DFT results

formula & space group & method & result \\
\hline
SbAsTe$_{3}$ & Pnma & r2SCAN+rVV10 & bulk modulus 25 GPa \\
tetragonal perovskite strontium zirconium trioxide & - & r2SCAN meta-GGA & electron density of states mass 1.6 m_e; effective density of conduction states at 300 K 5.1e+19 per cm³; distance to the next conduction band 0.00 eV; hole mass 2.6 m_e; hole density of states mass 8.0 m_e; effective density of valence states at 300 K 5.7e+20 per cm³ \\
Nb-V-W compound Nb$_{3}$V$_{2}$W$_{3}$ & Immm & r2SCAN meta-GGA & bulk modulus 225 GPa \\
TiTeSe$_{4}$ & P2/m & r2SCAN+rVV10 & shear modulus 22.2 GPa; Young's modulus 54.6 GPa; Poisson ratio 0.23; density 5.41 g/cm³; hydrostatic bulk modulus 26.8 GPa; universal anisotropy index 3.6 \\